Within an index that was given by hand, GaAlSb2 in P-4m2, #115 (gap: HSE06, wavelength: 365, period: 100, width: 30, height: 150) (remark: with an index that was given by hand) is found to have a wire-grid extinction ratio at 365 nm of 63.5 dB, a wire-grid transmittance at 365 nm of 58 %, a film's refractive index n at 365 nm of 4.00 and a film's extinction coefficient k at 365 nm of 2.40. YGaAl in P63/mmc, #194 (gap: HSE06, wavelength: 365, period: 100, width: 30, height: 150) was studied in Meep, on PBEsol, where its wire-grid extinction ratio at 365 nm equals 35.2 dB and its wire-grid transmittance at 365 nm equals 66 %. Sc7InSn4Se16 in R3m, #160 was studied in Meep, on r2SCAN+rVV10 with the gap of HSE06, where its wire-grid extinction ratio at 365 nm equals 46.6 dB and its wire-grid transmittance at 365 nm equals 55 %. NiPd3O4 in Cmmm, #65 was studied in Meep, on r2SCAN+U, where its wire-grid extinction ratio at 365 nm equals 19.1 dB and its wire-grid transmittance at 365 nm equals 68 %. W2ReC3 in P-62c, #190 was studied in Meep, on r2SCAN (remark: a lower bound), where its wire-grid extinction ratio at 365 nm equals 67.6 dB. Within Meep, on r2SCAN with the gap of HSE06, SrTcO3 in Pm-3m, #221 is found to have a wire-grid extinction ratio at 365 nm of 30.2 dB and a wire-grid transmittance at 365 nm of 63 %. Within Meep, on r2SCAN, Ca3LaGe4 in Imm2, #44 is found to have a wire-grid extinction ratio at 365 nm of 33.8 dB and a wire-grid transmittance at 365 nm of 65 %. Mo4Al3Ge5 in P1 (gap: HSE06, wavelength: 365, period: 100, width: 30, height: 150) was studied in Meep, on r2SCAN, where its wire-grid extinction ratio at 365 nm equals 57.2 dB and its wire-grid transmittance at 365 nm equals 58 %. Ta2ReAu3 in P4/mmm was studied in Meep, on r2SCAN, where its wire-grid extinction ratio at 365 nm equals 46.0 dB and its wire-grid transmittance at 365 nm equals 61 %. La2CuFeO6 in R-3, #148 was studied in Meep, on r2SCAN+U with the gap of HSE06, where its wire-grid extinction ratio at 365 nm equals 5.3 dB and its wire-grid transmittance at 365 nm equals 75 %. Within Meep, on r2SCAN, HfNi2Zn in Fm-3m, #225 is found to have a wire-grid extinction ratio at 365 nm of 31.0 dB and a wire-grid transmittance at 365 nm of 65 %. Zr5Te4 in I4/m was studied in Meep, on r2SCAN, where its wire-grid extinction ratio at 365 nm equals 21.0 dB and its wire-grid transmittance at 365 nm equals 66 %. Within Meep, on r2SCAN with the gap of HSE06, Sc5Zr4TiCo5Ni5As10 in R3m (remark: a lower bound) is found to have a wire-grid extinction ratio at 365 nm of 67.6 dB. Zr4TiO5 in P31m, #157 was studied in Meep, on r2SCAN+U with the gap of HSE06, where its wire-grid extinction ratio at 365 nm equals 28.3 dB and its wire-grid transmittance at 365 nm equals 66 %. TaPt2 in Immm, #71 was studied in Meep, on r2SCAN, where its wire-grid extinction ratio at 365 nm equals 45.4 dB and its wire-grid transmittance at 365 nm equals 61 %. Within Meep, on r2SCAN with the gap of HSE06, AgGe2P3 in Cmc21 is found to have a wire-grid extinction ratio at 365 nm of 40.2 dB and a wire-grid transmittance at 365 nm of 63 %.